Computed values

Task: estimate the transition-state theory on HSE06-D3(BJ)//r2SCAN+rVV10 result for the etch step (*O)2(*S)SiF + H(g) → (*O)(*S)SiF• + *OH (H• breaking the Si-O back bond, from the O side; S in place of one of the site's O neighbours) on hydroxylated low-cristobalite SiO$_2$(101) with 4.9 non-geminal silanols per nm² (1.63 nm² cell) (remark: this method missed its lab check on barriers; a lower path may exist; semilocal DFT tends to lower or remove radicals' barriers).
Answer: log10(rate/s⁻¹) per free site, from the gas at 1 Torr and 25 °C -22.4, log10(rate/s⁻¹) per free site, from the gas at 1 Torr and 250 °C -10.5 and log10(rate/s⁻¹) per free site, from the gas at 1 Torr and 600 °C -4.2

Task: estimate the transition-state theory on HSE06-D3(BJ)//r2SCAN+rVV10 result for the etch step (*Si)Ge(OH)3 + HCl(g) → *SiH + GeCl(OH)3(g) (HCl breaking the last Ge-Si back bond) on (111) surface of silicon with every outermost atom terminated by a single hydrogen atom (1.15 nm² cell) (remark: r2SCAN+rVV10 missed its lab check on barriers).
Answer: log10(r/s⁻¹) for barrier crossing per vacant site from the gas at 1 Torr and 25 °C -20.8, log10(r/s⁻¹) for barrier crossing per vacant site from the gas at 1 Torr and 250 °C -11.3, log10(r/s⁻¹) for barrier crossing per vacant site from the gas at 1 Torr and 600 °C -6.1, log₁₀ of the surface reaction rate constant k (s⁻¹) from the adsorbed state at 25 °C -17.3, log₁₀ of the surface reaction rate constant k (s⁻¹) from the adsorbed state at 250 °C -4.8 and log₁₀ of the surface reaction rate constant k (s⁻¹) from the adsorbed state at 600 °C 1.9

Task: estimate the transition-state theory on rev-vdW-DF2//r2SCAN+rVV10 result for the etch step (*Ge)2(*GeCl)SiCl + HCl(g) → (*Ge)2SiCl2 + *GeHCl (HCl breaking the Si-Ge dimer bond) on Si$_{0.5}$Ge$_{0.5}$(100)(2×1) with two Cl per dimer (one on each atom) (at the Si that starts bonded to Cl at 2.04, Ge at 2.38, Ge at 2.39 and Ge at 2.46 Å, whose 2.46 Å bond breaks, 1.22 nm² cell) (remark: r2SCAN+rVV10 missed its lab check on barriers; one random arrangement of the alloy).
Answer: log10(r/s⁻¹) for barrier crossing per vacant site from the gas at 1 Torr and 25 °C -19.9, log10(r/s⁻¹) for barrier crossing per vacant site from the gas at 1 Torr and 250 °C -10.1, log10(r/s⁻¹) for barrier crossing per vacant site from the gas at 1 Torr and 600 °C -4.8 and log₁₀ of the surface reaction rate constant k (s⁻¹) from the adsorbed state at 25 °C -13.2